DFT results

With GGA-PBEsol, we obtain for ordered GeSe0.375Te0.625 [Cm, no. 8] (-1.5% (001) biaxial strain) an E_strained − E_unstrained of 2.488 meV atom⁻¹ and an average in-plane stress (σ_xx + σ_yy)/2 (tensile > 0) of -0.594 GPa.